r²SCAN on r²SCAN+rVV10 geometries gives a surface Ru atom (bonded to H and 9 Ru; 1.2 Å below the adsorbate-free surface's top heavy atom) beside intact adsorbed butanal on (2×2)-O/Ru(0001) (0.25 ML, hcp hollow) (coverage 0.99 per nm²) a Q_Bader of Ru (ground state) of 0.04 e and a Q_Bader of Ru (final state, incl. core-hole charge) of -0.24 e.